Calculated properties

Crystal	System	Theory	Remark	Ground-state Bader charge of C [e]	Final-state Bader charge of C, including the core-hole charge [e]	Bader electron gain ΔN of the adsorbate in response to core ionization (overestimates the transferred charge)
clean monoclinic HfO₂(001) slab	C atom (bonded to 2 C and F) of intact adsorbed hexafluorobutadiene, adsorbate coverage of 0.95 per nm²	r²SCAN on r²SCAN+rVV10 geometries	the surface is metastable, as it has a lower form; at best metastable, as a reacted form is lower; a bond of the surface opens	0.61	-0.64	0.22